Formula	Symmetry	System	Functional	Remark	Result
O-enriched TiN(001)/monoclinic ZrO$_2$(010)/TiN(001) heterostructure (O excess of 5.5 nm⁻²)	-	O atom (bonded to 2 Zr at 1.99 to 2.18 Å and 1 La at 2.19 Å; bonded to the added La; 2.6 Å into the monoclinic ZrO2(010) from the electrode's outer plane) at La on Ti's site (0.6 Å outside the electrode's outer plane) in a stack	LAK ΔSCF on r2SCAN geometries	atoms' shifts narrowly missed their lab check; one small model of the interface	O 1s core-level shift relative to the same atom in the defect-free structure -0.01 eV
amorphous La2O3 on amorphous HfO2	-	O atom (bonded to 3 La at 2.29 to 2.57 Å; 2.2 Å from the defect's centre; 5.2 Å into the amorphous La2O3 from the interface) at an O vacancy (charge +2; 3.5 Å into the amorphous La2O3 from the interface) in a stack	HSE06 ΔSCF	atoms' shifts narrowly missed their lab check; one small model of the interface; includes a wider rearrangement of the stack	O 1s core-level shift with respect to the mean binding energy in the interior of a-La$_2$O$_3$ without the defect -0.10 eV
hydroxylated m-ZrO$_2$(-111) slab with 4.5 bridge-bonded OH per nm² of surface	-	O atom (bonded to C and Al, and to Zr of the surface) of intact adsorbed AlMe2(OiPr), adsorbed at an areal density of 0.75/nm²	r2SCAN ΔSCF on r2SCAN+rVV10 geometries	not checked against measurements; a bond of the surface opens	shift in oxygen 1s binding energy from that of oxygen bonded to carbon and aluminum in dimethylaluminium isopropoxide vapour -0.63 eV; initial-state part of the O 1s shift (relative to O bonded to C and Al in gaseous AlMe2(OiPr)) 0.81 eV; final-state (screening) part of the O 1s shift (relative to O bonded to C and Al in gaseous AlMe2(OiPr)) -1.44 eV
amorphous Al2O3 on amorphous In3GaZn2O8	-	O atom (bonded to 1 H at 0.99 Å, 1 Zn at 2.00 Å and 2 In at 2.17 to 2.18 Å; bonded to the added H; 7.3 Å into the amorphous In3GaZn2O8 from the interface) at interstitial H (charge +1; 6.8 Å into the amorphous In3GaZn2O8 from the interface) in a stack	r2SCAN ΔSCF on HSE06 geometries	atoms' shifts narrowly missed their lab check; one small model of the interface	O 1s core-level shift relative to the same atom in the defect-free structure 2.51 eV
tetragonal SrTiO$_3$	#140	H–Mg complex (H$_\text{i}$–Mg$_\text{Ti}$), charge -1, atom: O with 1 H at 0.98 Å, 1 Mg at 2.08 Å, 1 Ti at 2.08 Å and 4 Sr at 2.63 to 3.00 Å, 1.0 Å from the defect	HSE06 ΔSCF on r2SCAN geometries	such values missed their lab check	O 1s binding energy shift with respect to the corresponding site in the pristine bulk 1.85 eV; O 1s BE shift referenced to the mean over O sites in the pristine host 1.86 eV
amorphous Ga-Zn-O with Ga:Zn = 5:1	-	O atom (neighbours Ga at 1.86 Å (which has 3 O), Ga at 1.87 Å (4 O), Ga at 2.18 Å (4 O); 2.77 Å from the defect) at an O vacancy with one H 2.4 Å away (charge -1; as H on metal; the missing O was bonded to 2 Ga and 1 Zn; the metals nearest to the vacant site are Ga at 1.5 Å, Zn at 1.7 Å, Ga at 2.1 Å, Ga at 2.6 Å and Ga at 2.9 Å)	r2SCAN ΔSCF	not checked against measurements; a learned potential made the glass; metals trap two of the electrons; without the cell's charged background, about 0.2 eV higher per unit of positive charge	O 1s XPS binding energy shift vs. the mean over O atoms in the defect-free film -0.53 eV
amorphous In-Zn-O with In:Zn = 1:2	-	O atom (neighbours Zn at 1.99 Å (which has 4 O), Zn at 2.02 Å (3 O), In at 2.08 Å (4 O), Zn at 2.20 Å (4 O); 2.52 Å from the defect) at an O vacancy holding one H (charge +1; as H on metal; the missing O was bonded to 1 In and 3 Zn; nearest metals Zn at 1.7 Å, In at 1.9 Å, Zn at 2.2 Å, Zn at 2.7 Å and In at 3.3 Å)	LAK ΔSCF on r2SCAN geometries	not checked against measurements; a learned potential made the glass; without the cell's charged background, about 0.2 eV higher per unit of positive charge	O 1s XPS binding energy shift vs. the mean over O atoms in the defect-free film 0.34 eV
amorphous In-Ga-Zn oxide (In:Ga:Zn = 1:1:2)	-	O atom (neighbours Ga at 1.90 Å (which has 4 O), Ga at 1.90 Å (4 O), Ga at 2.04 Å (4 O); 2.67 Å from the defect) at an O vacancy with one H 3.1 Å away (charge -1; as H on metal; the missing O was bonded to 2 Ga and 1 Zn; the metals nearest to the vacant site are In at 1.8 Å, Zn at 2.1 Å, Ga at 2.7 Å, In at 3.0 Å and Ga at 3.1 Å)	HSE06 ΔSCF on r2SCAN geometries	not checked against measurements; a learned potential made the glass; it may ionize in a larger cell; metals trap two of the electrons, and in HSE06 such forms are almost never as stable as charge +1; without the cell's charged background, about 0.2 eV higher per unit of positive charge	O 1s XPS binding energy shift vs. the mean over O atoms in the defect-free film 0.41 eV
non-crystalline In–Ga–Zn oxide with [In]:[Ga]:[Zn] = 2:3:1	-	O atom (neighbours Ga at 1.89 Å (which has 5 O), Zn at 2.12 Å (5 O), In at 2.24 Å (6 O), In at 2.33 Å (6 O)), quenched structure 3, no defects	r2SCAN ΔSCF	not checked against measurements; a learned potential made the glass	O 1s XPS binding energy shift vs. the mean over O atoms in the defect-free film -0.74 eV
A-type La$_2$O$_3$	-	Ti on the La site, charge -1, atom: O with 3 La at 2.26 to 2.36 Å, 3.3 Å from the defect	HSE06 ΔSCF on r2SCAN geometries	such values missed their lab check; the ground state's spin is unsure	O 1s binding energy shift with respect to the corresponding site in the pristine bulk -0.65 eV; O 1s BE shift referenced to the mean over O sites in the pristine host -0.52 eV
all-amorphous Al$_2$O$_3$-on-InGaZnO$_4$ stack	-	O atom (bonded to 1 S at 1.61 Å and 2 Ga at 1.96 to 2.05 Å; bonded to the added S; 2.5 Å into the amorphous InGaZnO4 from the interface) at an O vacancy with added S (charge +6; 2.3 Å into the amorphous InGaZnO4 from the interface) in a stack	HSE06 ΔSCF	atoms' shifts narrowly missed their lab check; one small model of the interface; includes a wider rearrangement of the stack; an unsure alignment; atoms move off their sites; the passivant doesn't stay bonded at the defect	O 1s core-level shift relative to the same atom in the defect-free structure 3.17 eV
amorphous HfO2 on amorphous In2O3	-	O atom (bonded to 1 H at 0.96 Å and 2 In at 2.17 to 2.27 Å; bonded to the added H; 2.7 Å into the amorphous In2O3 from the interface) at an In vacancy with added 3 H (charge +6; 3.0 Å into the amorphous In2O3 from the interface) in a stack	PBEsol ΔSCF on HSE06 geometries	atoms' shifts narrowly missed their lab check; one small model of the interface; includes a wider rearrangement of the stack; an unsure alignment	O 1s core-level shift with respect to the mean binding energy in the interior of a-In$_2$O$_3$ without the defect 1.66 eV; initial-state component of the O 1s binding-energy shift, referenced to the average peak position inside the pristine a-In$_2$O$_3$ 0.71 eV; O 1s final-state shift, referenced to the mean peak position in the interior of the pristine amorphous In$_2$O$_3$ 0.95 eV
bare W(110)	-	O atom (bonded to C, and to 2 W of the surface) of intact adsorbed CF3COOH, coverage 0.88 per nm²	RPBE ΔSCF on r2SCAN+rVV10 geometries	not checked against measurements	ΔBE(O 1s) vs. O bonded to C in CF$_3$COOH(g) (adsorbate-free surface work function Φ added) -2.86 eV
monoclinic HfO2	P21/c	W on Hf's site next to Zr on Hf's site, charge +2, atom: O with 1 W at 1.87 Å, 1 Hf at 2.20 Å and 1 Zr at 2.28 Å, 1.9 Å from the defect	PBEsol ΔSCF on r2SCAN geometries	such values missed their lab check	O 1s binding energy shift with respect to the corresponding site in the pristine bulk 1.26 eV; O 1s BE shift referenced to the mean over O sites in the pristine host 1.03 eV
amorphous In-Ga-Zn oxide (In:Ga:Zn = 3:1:2)	-	O atom (of those within 4 Å) whose 1s level changes most at an O vacancy (charge 0)	HSE06 ΔSCF on r2SCAN geometries	not checked against measurements; a learned potential made the glass; some sites may ionize in a larger cell; some sites include a lasting rearrangement of the glass	mean O 1s core-level binding-energy shift over 24 sites (relative to the O mean in the defect-free film) 0.01 eV; O 1s core-level binding energy shift relative to the O average in the defect-free film (minimum over 24 sites) -0.56 eV; XPS binding-energy shift of O 1s from the oxygen average in the defect-free film (highest value among 24 sites) 0.74 eV; 1σ spread of the O 1s core-level binding-energy shift over 24 sites 0.38 eV; ΔBE(O 1s) vs. the defect-free film's O mean, avg. of the 5 sites bonded to 3 In + 1 Zn -0.29 eV; O 1s core-level shift (CLS) averaged over the 5 sites with 1 In, 1 Ga and 2 Zn as bonded neighbours, referenced to the mean O binding energy in the defect-free film 0.20 eV
amorphous HfO$_2$ on single-layer WSe$_2$	-	O atom (bonded to 3 Hf at 2.02 to 2.11 Å; 2.7 Å from the defect's centre; 4.5 Å into the amorphous HfO2 from the other interface) at interstitial H (charge +1; 6.7 Å into the amorphous HfO2 from the interface) in a stack	r2SCAN ΔSCF on HSE06+D3(BJ) geometries	atoms' shifts narrowly missed their lab check; one small model of the interface; includes a wider rearrangement of the stack	O 1s core-level shift relative to the same atom in the defect-free structure 0.51 eV
amorphous In-Zn-O with In:Zn = 2:1	-	O atom (neighbours Zn at 1.90 Å (which has 5 O), In at 2.09 Å (5 O), In at 2.13 Å (6 O), In at 2.25 Å (6 O)), quenched structure 6, no defects	HSE06 ΔSCF on r2SCAN geometries	not checked against measurements; a learned potential made the glass	O 1s XPS binding energy shift vs. the mean over O atoms in the defect-free film -0.17 eV
HfO$_2$ with an interfacial layer of SiO$_2$ on Si$_{0.75}$Ge$_{0.25}$(001) strained to match silicon	-	O atom (bonded to 2 Si at 1.61 to 1.65 Å with an angle of 143°; 4.2 Å from the defect's centre; 0.6 Å into the amorphous SiO2 from the Si0.75Ge0.25/SiO2 interface at the channel's upper face) at a Si vacancy with added H (charge -1; 2.6 Å into the Si0.75Ge0.25 from the Si0.75Ge0.25/SiO2 interface at the channel's upper face) in a stack	r2SCAN ΔSCF on HSE06 geometries	atoms' shifts narrowly missed their lab check; one small model of the interface; the alloy is an ordered stand-in	E$_B$(O 1s) − mean E$_B$(O 1s, interior of defect-free a-SiO$_2$ on the upper channel face) -0.88 eV
amorphous Ga-Zn-O with Ga:Zn = 1:5	-	O atom (of those within 4 Å) whose 1s level changes most at an O vacancy holding one H (charge +1)	r2SCAN ΔSCF	not checked against measurements; a learned potential made the glass; without the cell's charged background, about 0.2 eV higher per unit of positive charge; some sites include a lasting rearrangement of the glass	O 1s BE shift vs. the defect-free film's O mean (average of the 3 sites with 4 Zn as bonded neighbors) 0.30 eV
hydroxylated α-Al$_2$O$_3$(0001) (15.3 bridging OH/nm²)	-	O atom (in C9H21O3Ti; bonded to C and Ti; accepting an H bond from O; one of 3 alike) of the adsorbed product of the step O-H* + Ti(OiPr)4 → O-Ti(OiPr)3* + iPrOH, adsorbed at an areal density of 0.73/nm²	r2SCAN ΔSCF on r2SCAN+rVV10 geometries	not checked against measurements; the product may have lower forms	O 1s CLS relative to the O bonded to C and Ti in gas-phase titanium(IV) isopropoxide, Ti(OiPr)4 -1.45 eV; initial-state part of the O 1s shift (relative to O bonded to C and Ti in gaseous Ti(OiPr)4) -0.67 eV
HfSiO4	I41/amd	Bi on Hf's site, charge -1, atom: O with 1 Si at 1.60 Å, 1 Hf at 2.15 Å and 1 Bi at 2.28 Å, 2.3 Å from the defect	r2SCAN ΔSCF	such values missed their lab check	O 1s core-level binding energy shift from the defect-free crystal -0.75 eV; initial-state contribution to the O 1s core-level shift relative to the perfect crystal -0.68 eV; final-state contribution to the O 1s core-level shift relative to the perfect crystal -0.07 eV
amorphous In-Ga oxide (In:Ga = 1:5)	-	O atom (neighbours Ga at 1.83 Å (which has 4 O), Ga at 1.86 Å (4 O), Ga at 1.93 Å (4 O); 2.45 Å from the defect) at interstitial H (charge -1; as H on metal; nearest metals Ga at 1.7 Å, Ga at 1.8 Å, Ga at 2.7 Å, Ga at 3.2 Å and Ga at 3.2 Å)	LAK ΔSCF on r2SCAN geometries	not checked against measurements; a learned potential made the glass; usually not the lowest form at this charge; without the cell's charged background, about 0.2 eV higher per unit of positive charge	O 1s XPS binding energy shift vs. the mean over O atoms in the defect-free film 0.15 eV
amorphous Ga-Zn-O with Ga:Zn = 1:1	-	O atom (neighbours Ga at 1.85 Å (which has 4 O), Ga at 1.87 Å (4 O), Zn at 2.07 Å (5 O); 2.59 Å from the defect) at interstitial H (charge -1; as H on metal; nearest metals Zn at 1.7 Å, Zn at 1.7 Å, Ga at 2.6 Å, Ga at 3.0 Å and Zn at 3.4 Å)	r2SCAN ΔSCF	not checked against measurements; a learned potential made the glass; the structure isn't a minimum in HSE06; usually not the lowest form at this charge; without the cell's charged background, about 0.2 eV higher per unit of positive charge	O 1s XPS binding energy shift vs. the mean over O atoms in the defect-free film 0.04 eV
bare rutile SnO2(110)	-	O atom (in CHO2; bonded to C, and to Sn of the surface; one of 2 alike) of reacted HCOOH (split into CHO2 (on Sn) and H (on O)), coverage 0.78 per nm²	PBEsol ΔSCF on r2SCAN+rVV10 geometries	not checked against measurements; other products may be lower	O 1s binding energy minus that of O bonded to C in gaseous HCOOH -0.20 eV
amorphous In-Ga-O with In:Ga = 1:1	-	O atom (neighbours Ga at 1.83 Å (which has 5 O), Ga at 1.88 Å (5 O), Ga at 1.99 Å (6 O); 2.65 Å from the defect) at interstitial H (charge -1; as H on metal; nearest metals Ga at 1.5 Å, In at 2.3 Å, Ga at 3.2 Å, In at 3.3 Å and Ga at 3.3 Å)	HSE06 ΔSCF on r2SCAN geometries	not checked against measurements; a learned potential made the glass; usually not the lowest form at this charge; without the cell's charged background, about 0.2 eV higher per unit of positive charge	O 1s XPS binding energy shift vs. the mean over O atoms in the defect-free film 0.31 eV
dimerized (100) surface of Si$_{0.5}$Ge$_{0.5}$ with (2×1) periodicity and one chlorine atom adsorbed on each dimer atom	-	O atom (in O3Ru; bonded to Ru, and to 2 Si of the surface) of reacted RuO4 (split into O2Ru (on Ge and Si), O (on Ge and Si) and O (on Si)), adsorbed at an areal density of 0.82/nm²	HSE06 ΔSCF on r2SCAN+rVV10 geometries	not checked against measurements; one random arrangement of the alloy; other products may be lower	O 1s binding energy minus that of O bonded to Ru in gaseous RuO$_4$ -1.44 eV
amorphous HfO$_2$ on single-layer WS$_2$	-	O atom (bonded to 3 Hf at 2.04 to 2.23 Å; 4.4 Å from the defect's centre; 6.6 Å into the amorphous HfO2 from the interface) at an O vacancy (charge +2; 5.2 Å into the amorphous HfO2 from the interface) in a stack	HSE06 ΔSCF on HSE06+D3(BJ) geometries	atoms' shifts narrowly missed their lab check; one small model of the interface; includes a wider rearrangement of the stack	O 1s core-level shift relative to the same atom in the defect-free structure 0.88 eV
Si(100)-(2×1):H with H–Si–Si–H dimers	-	O atom (in C5H6F3O2; bonded to H and C; donating an H bond to O) of reacted trifluoroacetylacetone (enol) (turned into C5H6F3O2 (with H from the slab, on Si)), adsorbed at an areal density of 0.85/nm²	PBEsol ΔSCF on r2SCAN+rVV10 geometries	not checked against measurements; other products may be lower	core-level O 1s binding-energy shift (relative to O bonded to H and C in gaseous Htfac) -2.00 eV
hydroxylated β-Ga$_2$O$_3$(010) at a terminal OH coverage of 5.8 nm⁻² and a bridging OH coverage of 5.8 nm⁻²	-	O atom (in C4H10GaO3; bonded to C and O) of the adsorbed product of the step O-GaEt2* + O3 → O-GaEt(CH2CH2-OOOH)* (earlier: GaEt3 binds at O-H and loses Et as C2H6), adsorbed at an areal density of 0.73/nm²	r2SCAN ΔSCF on r2SCAN+rVV10 geometries	not checked against measurements; the product may have lower forms; less sure, as electrons probably drifted into a level that the hole pulls down	O 1s binding energy shift relative to O bonded to O in gas-phase O$_3$ -3.19 eV; final-state contribution to the O 1s core-level shift relative to O bonded to O in gas-phase O$_3$ -2.29 eV
non-crystalline In–Ga–Zn oxide with [In]:[Ga]:[Zn] = 5:1:6	-	O atom (of a hydroxyl; neighbours Zn at 1.96 Å (which has 4 O), Ga at 2.15 Å (5 O), In at 2.31 Å (5 O); H at 0.991 Å; 0.99 Å from the defect) at interstitial H (charge -1; as a hydroxyl; nearest metals Ga at 2.4 Å, In at 2.5 Å, Ga at 2.5 Å, Zn at 2.6 Å and Zn at 2.6 Å)	r2SCAN ΔSCF	a learned potential made the glass; it may ionize in a larger cell; metals trap two of the electrons, and in HSE06 such forms are almost never as stable as charge +1; includes a lasting rearrangement of the glass; without the cell's charged background, about 0.2 eV higher per unit of positive charge	O 1s XPS binding energy shift vs. the mean over O atoms in the defect-free film 1.28 eV
amorphous In-Ga oxide (In:Ga = 1:2)	-	O atom (neighbours Ga at 1.88 Å (which has 4 O), Ga at 1.92 Å (3 O), Ga at 2.01 Å (5 O); 2.69 Å from the defect) at an O vacancy holding one H (charge -1; as H on metal; the missing O was bonded to 2 In and 1 Ga; nearest metals In at 1.9 Å, In at 1.9 Å, Ga at 1.9 Å, In at 3.3 Å and Ga at 3.5 Å)	HSE06 ΔSCF on r2SCAN geometries	not checked against measurements; a learned potential made the glass; metals trap two of the electrons, and in HSE06 such forms are almost never as stable as charge +1; without the cell's charged background, about 0.2 eV higher per unit of positive charge	O 1s XPS binding energy shift vs. the mean over O atoms in the defect-free film 0.25 eV
all-amorphous HfO$_2$-on-In$_3$GaZn$_2$O$_8$ stack	-	O atom (bonded to 1 Zn at 1.95 Å and 2 Hf at 2.09 to 2.16 Å; 3.1 Å from the defect's centre; 0.2 Å into the amorphous HfO2 from the interface) at interstitial O (charge -2; 0.8 Å into the amorphous In3GaZn2O8 from the interface) in a stack	PBEsol ΔSCF on HSE06 geometries	atoms' shifts narrowly missed their lab check; one small model of the interface; includes a wider rearrangement of the stack	O 1s core-level shift with respect to the mean binding energy in the interior of a-HfO$_2$ without the defect -0.22 eV; initial-state component of the O 1s binding-energy shift, referenced to the average peak position inside the pristine a-HfO$_2$ -0.07 eV; O 1s final-state shift, referenced to the mean peak position in the interior of the pristine amorphous HfO$_2$ -0.15 eV